DFT results

[CCSD(T)//ωB97X-D3(BJ)] gas-phase dissociative ionization e⁻ + TiCpMe → TiCp + CH3⁺ + 2 e⁻ (remark: not checked against measurements; a ground state's spin is unsure): thermochemical threshold energy at 0 K = 12.86 eV
[r2SCAN on r2SCAN+rVV10 geometries] fluorinated anatase TiO2(001), with 4.7 terminal F per nm², surface O atom (bonded to 3 Ti; 3.4 Å below the surface's top heavy atom; one of 6 alike) (remark: the real surface's full reconstruction is left out): Bader charge of O (ground state) = -1.19 e, Bader charge of O (with the core hole, counting its charge) = -0.77 e
[r2SCAN + harmonic transition-state theory] Si DB with three O nearest neighbours near the Si(001)/SiO2 interface (model #2), 2.6 Å into the amorphous SiO2 from interface 1, total charge 0, reaction: Si-H + H2O → Si-OH + H2 (remark: one path at one site in one model; only H's modes are counted; no tunnelling; not checked against measurements): kinetic isotope effect on the forward rate, hydrogen over deuterium (at 125 °C) = 4.0, kinetic isotope effect on the forward rate, hydrogen over deuterium (at 400 °C) = 2.5
[LDA] antiparallel bilayer of HfS2 on H-MoTe2 in AbA CbA stacking, sites lettered from the bottom, anions in capitals, strained to a common lattice (remark: not checked against measurements; rough, as the gap is nearly or fully closed): valence band maximum relative to the vacuum above = -5.572 eV, conduction band minimum relative to the vacuum above = -5.543 eV
[RPBE//rev-vdW-DF2] the reaction SiH2Br* → SiHBr* + H* on Mo/Si-terminated tetragonal MoSi2(110) (remark: a lower path, on which other bonds change too, may exist; further bonds break past the saddle): activation barrier from the adsorbed reactant = 0.61 eV
[r2SCAN on r2SCAN+rVV10 geometries] α-cristobalite SiO2(101) with 4.9 single silanols per nm², C atom (in CH3Cl3MoO; bonded to 3 H and O) of the adsorbed product of the step O-MoCl4* + MeOH → O-MoCl3(OMe)* + HCl (earlier: MoCl5 binds at O-H and loses Cl as HCl), coverage 0.61 per nm² (remark: the product may have lower forms): Bader charge of C (ground state) = 0.45 e, Bader charge of C (with the core hole, counting its charge) = -0.55 e, adsorbate's gain of Bader electrons with the core hole (which overstates the charge transfer) = 0.16
[r2SCAN-D4//ωB97X-D3(BJ)] e + RuH(CO) → CO + RuH+ + 2e (dissociative ionization, gas phase) (remark: not checked against measurements; a ground state's spin is unsure): thermochemical threshold energy at 0 K = 10.88 eV
[PBEsol] W [Im-3m], in compression along [100], other stresses relaxed: true compressive stress (at 0.8% compressive strain) = 3.57 GPa, true compressive stress (at 2% compressive strain) = 9.11 GPa, true compressive stress (at 4% compressive strain) = 19.0 GPa, true compressive stress (at 6% compressive strain) = 29.6 GPa, true compressive stress (at 8% compressive strain) = 39.7 GPa, true compressive stress (at 10% compressive strain) = 47.0 GPa
[r²SCAN] the Al adatom on Al/Cu-terminated C2/m CuAl(001), ideal cut, lowest-energy termination, cell with β = 125° (remark: not checked against measurements): Vineyard attempt frequency (across [0-10]) = 10 THz, magnitude of the saddle's imaginary frequency (across [0-10]) = 1.6 THz
[HSE06//r2SCAN+rVV10] Ge(100) slab with HCl uptake of 3.1 molecules per square nanometre, built from the bare p(2×2) surface with buckled dimers, 1.28 nm² cell (remark: r2SCAN+rVV10 missed its lab check on level shifts): shift of the vacuum level from the unmodified surface (against the potential deep in the slab) = 0.95 eV
[B2GP-PLYP-D3(BJ)//ωB97X-D3(BJ)] the gas-phase dissociation TeEt2 → TeEt + C2H5 (remark: not checked against measurements): bond dissociation energy at 0 K = 2.09 eV
[harmonic transition-state theory on rev-vdW-DF2] the reaction SiI2OC(CH3)(CHC(CH3)(O))* → acac* + SiI2* on Si-terminated MnP-type RhSi(011) (axes b < a < c), acac: acetylacetonate (remark: this method missed its lab check on barriers): log10 of the forward rate constant in s⁻¹ (200 °C) = 0.6, log10 of the forward rate constant in s⁻¹ (300 °C) = 3.0, log10 of the forward rate constant in s⁻¹ (400 °C) = 4.7, log10 of the backward rate constant in s⁻¹ (300 °C, per site at unit coverages) = 6.8
[LAK on r2SCAN geometries] low-density non-crystalline InGaZnO4 (mass density 4.75 g/cm³), O atom (neighbours Zn at 1.92 Å (which has 4 O), In at 2.01 Å (5 O), In at 2.19 Å (2 O); 3.15 Å from the defect) at an O vacancy holding one H (charge -1; as H on metal; the missing O was bonded to 2 In and 1 Ga; nearest metals Ga at 1.9 Å, In at 2.0 Å, In at 3.1 Å, Zn at 3.1 Å and In at 3.8 Å) (remark: such values missed their lab check; a learned potential made the glass; it may ionize in a larger cell; metals trap two of the electrons, and in HSE06 such forms are almost never as stable as charge +1): quadrupole coupling C_Q of ¹⁷O = 4.13 MHz, field-gradient asymmetry η = 0.62
[r2SCAN + Boltzmann transport with a constant relaxation time] Lu2NiSn6 [Cmmm], r2SCAN structure, axes a < c < b (remark: this method missed its lab check on Hall coefficients for a constant mean free path; a component's sign depends on the scattering that is assumed; so anisotropic that a polycrystal's value can lie far from the mean): ordinary weak-field Hall coefficient at 295 K (negative if electron-like) (field along a) = 2.09 ×10⁻¹⁰ m³/C, ordinary weak-field Hall coefficient at 295 K (negative if electron-like) (field along b) = -0.074 ×10⁻¹⁰ m³/C, ordinary weak-field Hall coefficient at 295 K (negative if electron-like) (field along c) = 0.198 ×10⁻¹⁰ m³/C, ordinary weak-field Hall coefficient at 295 K (negative if electron-like) (averaged over directions) = 0.737 ×10⁻¹⁰ m³/C
[RPBE//rev-vdW-DF2] the reaction CH3CH(CH2)NC(CH2)NC(CH3)CH3* → CH3CH(CH2)NC(CH2)N* + CH3CCH3* on Ni/Si-terminated NiSi(111) (remark: the surface itself rearranges): activation barrier from the adsorbed reactant = 0.66 eV
[rev-vdW-DF2] AlI3(ads) → AlI2(ads) + I(ads) on the Cu(111) surface (remark: this method missed its lab check; it probably has a faster way to split): activation barrier from the adsorbed reactant = 0.08 eV, energy of the transition state relative to the gas-phase reactant = -2.28 eV
[transition-state theory on ωB97M-V//r2SCAN+rVV10] amorphous HfO2 with 6.7 OH/nm², (cyclopentadienyl)tris(dimethylamido)hafnium adsorbed on a full inhibitor layer of isopropanol (bound by iPrOH + OH* → C3H7O* + H2O; 5.0 per nm²), less one molecule per cell,, 1.19 nm² cell, gas at 10 Pa (remark: not checked against measurements; one patch of a glass that a learned potential made; with estimated vibrations): log10 of the equilibrium fractional coverage by the intact molecule, ignoring reactions (250 °C) = -8.3
[HSE06 on r2SCAN geometries] amorphous indium gallium zinc oxide with an atomic ratio of In:Ga:Zn = 1:4:1, H atom (neighbours Ga at 1.57 Å (which has 3 O), Zn at 1.66 Å (4 O); nearest O at 2.24 and 2.65 Å) at an O vacancy holding one H (charge 0; as H on metal; the missing O was bonded to 1 In, 2 Ga and 1 Zn; nearest metals Ga at 1.8 Å, Zn at 2.1 Å, In at 2.3 Å, Ga at 2.5 Å and Ga at 3.5 Å) (remark: not checked against measurements; a learned potential made the glass; it may ionize in a larger cell; this form is never the stable one in HSE06): isotropic ¹H hyperfine coupling = 8 MHz, principal ¹H hyperfine value (smallest in size) = 6.4 MHz, principal ¹H hyperfine value (middle in size) = 6.5 MHz, principal ¹H hyperfine value (largest in size) = 11.0 MHz
[ωB97M(2)//PBE0-D3(BJ)] gas-phase reaction Ta(NEt2)5 + HF → TaF(NEt2)4 + HNEt2 (remark: not checked against measurements): reaction enthalpy at 298 K = -120.6 kJ/mol
[CCSD(T)//ωB97X-D3(BJ)] e + SiH3(NCO) → NCO + SiH3+ + 2e (dissociative ionization, gas phase) (remark: not checked against measurements): thermochemical threshold energy at 0 K = 13.05 eV
[ωB97M-V//r2SCAN+rVV10] β-Si3N4(0001) with mixed NH2 (6.0 per nm²) and NH (6.0 per nm²) termination, reaction N-SiH2Cl* + N2H4 → N-SiH2(NHNH2)* + HCl (co-reactant's ligand exchange; following N-H* + SiH2Cl2 → N-SiH2Cl* + HCl; the grafted Si is bonded to one NH of the surface), 1.50 nm² cell (remark: r2SCAN+rVV10 missed its lab check on barriers; other bonds change too): reverse barrier (from the adsorbed products) = 0.60 eV, overall barrier (largest rise from any state to a later one, desorption included) = 0.95 eV
[HSE06 ΔSCF on r2SCAN geometries] 4H-SiC [P63mc], F on C's site, 4H polytype, charge +1, on the C site with 4 Si at 1.89 Å, atom: C with 4 Si at 1.86 to 1.91 Å, 3.2 Å from the defect (remark: such values missed their lab check): core-level C 1s binding-energy shift (relative to the same site in the perfect crystal) = 0.80 eV, core-level C 1s binding-energy shift (relative to the mean over C's sites in the perfect crystal) = 0.77 eV
[RPBE ΔSCF on r2SCAN+rVV10 geometries] O-covered Mo(110) (0.50 ML, threefold sites, 2×1), surface O atom (bonded to 3 Mo, and to Ta of the adsorbate; 0.3 Å above the adsorbate-free surface's top heavy atom) beside intact adsorbed TaCl5, coverage 0.89 per nm² (remark: its lab check passed, but had no case like this; at best metastable, as a reacted form is lower): core-level O 1s binding energy (from the Fermi level, calibrated to one measured line) = 531.31 eV
[PBE0-D3(BJ)//ωB97X-D3(BJ)] gas-phase dissociative ionization e⁻ + SiHMe(OEt)2 → SiMe(OEt)2⁺ + H + 2 e⁻ (remark: not checked against measurements): thermochemical threshold energy at 0 K = 9.65 eV
[r²SCAN] MgO [Fm-3m], interstitial Cl (remark: the guest may have taken a host atom's site; this charge state isn't settled): distance from the Cl atom to its nearest neighbour, Mg (charge +2) = 2.31 Å
[r2SCAN+rVV10] (Na, Sc)-codoped ZnO in the rocksalt structure (4.17% and 4.17% of cation sites, respectively), stress-free, one quasi-random Zn44Na2Sc2O48 cell: volume per cation site = 19.49 Å³
[scalar-relativistic r2SCAN] free pair of neutral tin and platinum atoms, lowest electronic state found, head-on collision, by centre-of-mass energy (remark: not checked against measurements): distance of closest approach (at 1000 eV) = 0.757 Å, distance of closest approach (at 3000 eV) = 0.558 Å
[ωB97M-V/SMD//B3LYP-D4 with 12 explicit outer waters] aqueous [As(C2H4NO2)(OH)2], seesaw, singlet, ligand bound by 1 amine N and 1 carboxyl O; ligand, in any protonation state: glycinate: total intrinsic atomic orbital charge on the outer waters = -0.02 e
[PBEsol] Ca-doped wurtzite ZnO with Ca on 33.3% of cation sites, stress-free, one quasi-random Zn32Ca16O48 cell (remark: the same calculation in r2SCAN+rVV10 missed its lab check): optical permittivity perpendicular to c = 4.22, optical permittivity along c = 4.25
[ωB97M-V//ωB97X-D3(BJ)] gaseous GeCl2(OMe)⁺, cation of: dichloro(methoxo)germanium: ground-state spin multiplicity = 1
[r2SCAN-D4/SMD//B3LYP-D4 with no outer waters] aqueous conversion of [MoCl(OH)3(H2O)2] (distorted octahedral, triplet) to [MoOCl(OH)(H2O)3] (octahedral, singlet), balanced by liquid water (remark: not checked against measurements): standard Gibbs energy change at 25 °C = 51.6 kJ/mol
[PBEsol on r2SCAN geometries] hafnium nitride (HfN) [No. 225], manganese replacing hafnium, rich limits set by the pure elements or spontaneous vacancies, ignoring other compounds (remark: not checked against measurements): solution energy (Hf-rich, Mn from bulk Mn) = 2.79 eV, solution energy (N-rich, Mn from bulk Mn) = 0.89 eV